DFT results

## GeO2, (001)-cut slab, approximately 10 Å thick, with Te on the outermost O sites
HSEsol results
calculated bandgap: 2.37 eV